rev-vdW-DF2 gives Ga$_{3}$AuBa$_{2}$Ge$_{4}$ (P$\bar{4}$m2) a near-Fermi-level density of states (DOS, window half-width ≈ 0.4 eV) of 0.342 states/eV per atom.
LDA gives a Na substitutional on Ag in phi-In$_{2}$Ag (doped with 25% sodium) a near-Fermi-level density of states (DOS, window half-width ≈ 0.4 eV) of 0.390 states/eV per atom.
SCAN predicts that Fe$_{2}$LaPN (Cmcm) has a near-Fermi-level density of states (DOS, window half-width ≈ 0.4 eV) of 0.753 states/eV per atom.
HSE06 gives half-Heusler BiNiZr a near-Fermi-level density of states (DOS, window half-width ≈ 0.4 eV) of 0.432 states/eV per atom.